We ran HSE06 on r²SCAN geometries on a Zn atom (bonded to 3 O; to 4 O without the defect; 2.14 Å from the defect) at an O vacancy (charge +2; the missing O was bonded to 3 In and 1 Zn; nearest metals Zn at 2.1 Å, In at 2.4 Å, In at 2.5 Å, In at 3.0 Å and Zn at 3.7 Å) in amorphous In-Zn oxide (In:Zn = 2:1) (remark: such values missed their lab check; a learned potential made the glass; includes a lasting rearrangement of the glass) and found that its QCC C_Q for Zn-67 is 49.2 MHz.
We ran r2SCAN on a Zn atom (bonded to 4 O; 3.74 Å from the defect) at interstitial H (charge -1; as H on metal; nearest metals Ga at 1.6 Å, Ga at 2.5 Å, Ga at 2.9 Å, Ga at 3.0 Å and Ga at 3.2 Å) in a-GaZnO (Ga:Zn = 2:1) (remark: such values missed their lab check; a learned potential made the glass; usually not the lowest form at this charge) and found that its QCC C_Q for Zn-67 is 28.5 MHz and its quadrupole asymmetry parameter η is 0.89.
When a Zn atom (bonded to 4 O; 3.78 Å from the defect) at interstitial H (charge +1; as a hydroxyl; nearest metals Zn at 2.2 Å, Zn at 2.5 Å, In at 2.7 Å, In at 2.8 Å and Zn at 2.8 Å) in a-InZnO (In:Zn = 1:3) is calculated with LAK on r²SCAN geometries (remark: such values missed their lab check; a learned potential made the glass), the QCC C_Q for Zn-67 is 15.7 MHz.
When a Zn atom (bonded to 4 O; 2.88 Å from the defect) at an O vacancy holding one H (charge -1; as H on metal; the missing O was bonded to 2 In and 2 Zn; nearest metals Zn at 1.9 Å, In at 2.1 Å, Zn at 2.4 Å, In at 2.5 Å and Zn at 2.9 Å) in a-InZnO (In:Zn = 1:2) is calculated with LAK on r²SCAN geometries (remark: such values missed their lab check; a learned potential made the glass; it may ionize in a larger cell; metals trap two of the electrons, and in HSE06 such forms are almost never as stable as charge +1; includes a lasting rearrangement of the glass), the QCC C_Q for Zn-67 is 21.2 MHz.
When a Zn atom (bonded to 4 O at 1.90 to 2.11 Å) in a-InZnO (In:Zn = 5:1) (defect-free, quenched sample 6) is calculated with r2SCAN (remark: such values missed their lab check; a learned potential made the glass), the QCC C_Q for Zn-67 is 22.7 MHz and the quadrupole asymmetry parameter η is 0.71.
When a Zn atom (bonded to 4 O; 2.80 Å from the defect) at interstitial H (charge -1; as a hydroxyl; nearest metals Ga at 2.4 Å, Ga at 2.6 Å, Ga at 2.6 Å, Zn at 2.7 Å and Zn at 2.8 Å) in In-Ga-Zn oxide (amorphous, 1:1:4 metal atomic ratio) is calculated with LAK on r²SCAN geometries (remark: such values missed their lab check; a learned potential made the glass; it may ionize in a larger cell; metals trap two of the electrons, and in HSE06 such forms are almost never as stable as charge +1; includes a lasting rearrangement of the glass), the QCC C_Q for Zn-67 is 24.1 MHz.
When a Zn atom (with a share of the trapped electrons; neighbours O at 1.98, 2.04 and 2.05 Å; nearest metal Ga at 2.44 Å; 3.76 Å from the defect) at interstitial H (charge -1; as a hydroxyl; nearest metals Zn at 2.4 Å, In at 2.7 Å, In at 3.1 Å, Ga at 3.1 Å and Ga at 3.2 Å) in In-Ga-Zn oxide (amorphous, 4:1:1 metal atomic ratio) is calculated with LAK on r²SCAN geometries (remark: such values missed their lab check; a learned potential made the glass; it may ionize in a larger cell; metals trap two of the electrons, and in HSE06 such forms are almost never as stable as charge +1; includes a lasting rearrangement of the glass), the QCC C_Q for Zn-67 is 16.5 MHz and the quadrupole asymmetry parameter η is 0.37.
We ran HSE06 on r²SCAN geometries on a Zn atom (bonded to 4 O at 1.94 to 2.12 Å) in a-GaZnO (Ga:Zn = 1:2) (defect-free, quenched sample 3) (remark: such values missed their lab check; a learned potential made the glass) and found that its QCC C_Q for Zn-67 is 13.6 MHz.
We ran HSE06 on r²SCAN geometries on a Zn atom (bonded to 4 O at 1.96 to 2.04 Å) (the higher in coupling of 2 such) in amorphous Ga-Zn oxide (Ga:Zn = 1:5) (defect-free, quenched sample 5) (remark: such values missed their lab check; a learned potential made the glass) and found that its QCC C_Q for Zn-67 is 42.5 MHz.
We ran HSE06 on r²SCAN geometries on a Zn atom (bonded to 4 O; 2.87 Å from the defect) at interstitial H (charge +1; as a hydroxyl; nearest metals Ga at 2.4 Å, In at 2.6 Å, Ga at 2.7 Å, Zn at 2.9 Å and Ga at 3.2 Å) in amorphous In-Ga-Zn oxide (In:Ga:Zn = 1:3:2) (remark: such values missed their lab check; a learned potential made the glass) and found that its QCC C_Q for Zn-67 is 14.1 MHz.
When a Zn atom (bonded to 5 O at 1.95 to 2.36 Å) in In-Ga-Zn oxide (amorphous, 1:3:6 metal atomic ratio) (defect-free, quenched sample 5) is calculated with HSE06 on r²SCAN geometries (remark: such values missed their lab check; a learned potential made the glass), the QCC C_Q for Zn-67 is -31.7 MHz.
We ran HSE06 on r²SCAN geometries on a Zn atom (neighbours O at 1.91, 1.96 and 2.13 Å; H at 1.79 Å; nearest metal Zn at 2.67 Å; 1.79 Å from the defect) at an O vacancy holding one H (charge -1; as H on metal; the missing O was bonded to 1 In and 3 Zn; nearest metals Zn at 1.8 Å, Zn at 2.0 Å, Zn at 2.2 Å, In at 2.7 Å and Zn at 3.0 Å) in a-InZnO (In:Zn = 1:5) (remark: such values missed their lab check; a learned potential made the glass; it may ionize in a larger cell; metals trap two of the electrons, and in HSE06 such forms are almost never as stable as charge +1; includes a lasting rearrangement of the glass) and found that its QCC C_Q for Zn-67 is -26.0 MHz and its quadrupole asymmetry parameter η is 0.35.
We ran r2SCAN on a Zn atom (bonded to 4 O at 1.96 to 2.07 Å) in In-Ga-Zn oxide (amorphous, 1:1:2 metal atomic ratio) (defect-free, quenched sample 8) (remark: such values missed their lab check; a learned potential made the glass) and found that its QCC C_Q for Zn-67 is 11.3 MHz and its quadrupole asymmetry parameter η is 0.88.
We ran HSE06 on r²SCAN geometries on a Zn atom (neighbours O at 1.97, 2.00, 2.04, 2.11 and 2.13 Å; nearest metal In at 3.10 Å; 2.47 Å from the defect) at interstitial H (charge +1; as a hydroxyl; nearest metals Zn at 2.3 Å, Zn at 2.5 Å, Zn at 2.8 Å, Ga at 3.1 Å and Zn at 3.1 Å) in In-Ga-Zn oxide (amorphous, 3:1:2 metal atomic ratio) (remark: such values missed their lab check; a learned potential made the glass) and found that its QCC C_Q for Zn-67 is 22.9 MHz and its quadrupole asymmetry parameter η is 0.49.
When a Zn atom (bonded to 4 O; 2.78 Å from the defect) at an O vacancy (charge +2; the missing O was bonded to 1 In and 2 Zn; nearest metals In at 2.2 Å, Zn at 2.7 Å, Zn at 2.8 Å, Zn at 2.8 Å and Zn at 3.0 Å) in In-Ga-Zn oxide (amorphous, 5:1:6 metal atomic ratio) is calculated with HSE06 on r²SCAN geometries (remark: such values missed their lab check; a learned potential made the glass; includes a lasting rearrangement of the glass), the QCC C_Q for Zn-67 is -45.4 MHz.
When a Zn atom (bonded to 5 O; to 4 O without the defect; 3.97 Å from the defect) at an O vacancy with one H 3.1 Å away (charge -1; as H on metal; the missing O was bonded to 1 In, 2 Ga and 1 Zn; the metals nearest to the vacant site are Zn at 1.6 Å, In at 2.0 Å, Ga at 2.3 Å, In at 3.2 Å and Ga at 3.4 Å) in InGaZnO<sub>4</sub> (amorphous, low density, 5.24 g/cm³) is calculated with LAK on r²SCAN geometries (remark: such values missed their lab check; a learned potential made the glass; it may ionize in a larger cell; metals trap two of the electrons, and in HSE06 such forms are almost never as stable as charge +1), the QCC C_Q for Zn-67 is 15.5 MHz.